Computed values

ordered Mg0.5Zn0.5O in #123, (001)-plane biaxial strain: +3%; PET-OMat-S+D3(BJ) (machine-learned potential); energy difference ΔE with respect to the unstrained lattice 13.35 meV per atom; average in-plane stress (tensile positive) 6.813 GPa
TiZrN2 in P-6m2, +3% biaxial strain in the (10-10) plane; PET-OMat-S (machine-learned potential); energy difference ΔE with respect to the unstrained lattice 28.95 meV per atom; average in-plane stress (tensile positive) 12.79 GPa
CoFe in #221, +3% [111] uniaxial strain, lateral dimensions fixed; MACE-MPA-0 (machine-learned potential); energy difference ΔE with respect to the unstrained lattice 12.45 meV per atom; σ_uniaxial (tensile > 0) 11.02 GPa
ScLuAl2O6 in P-3m1, +1.5% shear strain between [0001] and [1-100]; PBE; energy difference ΔE with respect to the unstrained lattice 1.037 meV per atom; shear stress component 2.029 GPa
TaNbN2 in P-6, +3% biaxial strain in the (0001) plane; PET-MAD-S 1.6 (machine-learned potential); energy difference ΔE with respect to the unstrained lattice 39.03 meV per atom; average in-plane stress (tensile positive) 17.55 GPa
ordered Hf0.25Ti0.75N in #12, (100)-plane biaxial strain: -1%; PET-OMAD-S (machine-learned potential); energy difference ΔE with respect to the unstrained lattice 2.575 meV per atom; average in-plane stress (tensile positive) -4.232 GPa
ordered Ga0.5Al0.5N in #156, under biaxial strain of +3.6% in the (0001) plane, other dimensions fixed; MACE-MPA-0+D3(BJ) (machine-learned potential); energy difference ΔE with respect to the unstrained lattice 37.97 meV per atom; average in-plane stress (tensile positive) 14.55 GPa
cubic indium monoarsenide in #216, uniaxial strain ∥ [111]: -1.5%; PET-OMat-S+D3(BJ) (machine-learned potential); energy difference ΔE with respect to the unstrained lattice 1.761 meV per atom; σ_uniaxial (tensile > 0) -1.288 GPa
ordered Ge0.1Si0.9 in #160, under biaxial strain of +3% in the (0001) plane, other dimensions fixed; SevenNet-0 (machine-learned potential); energy difference ΔE with respect to the unstrained lattice 22.48 meV per atom; average in-plane stress (tensile positive) 5.367 GPa
B1 zinc monoxide, (110)-plane biaxial strain: -3%; rigid-ion Morse (force field); energy difference ΔE with respect to the unstrained lattice 21.25 meV per atom; average in-plane stress (tensile positive) -13.13 GPa
ZrTiCo2Si4 in Pm, +1% biaxial strain in the (100) plane; CHGNet 0.3.0 (machine-learned potential); energy difference ΔE with respect to the unstrained lattice 1.185 meV per atom; average in-plane stress (tensile positive) 1.149 GPa
Ti2NbVN4 in R3m, +1.5% biaxial strain in the (10-10) plane; GFN1-xTB (tight binding); energy difference ΔE with respect to the unstrained lattice 4.300 meV per atom; average in-plane stress (tensile positive) 4.907 GPa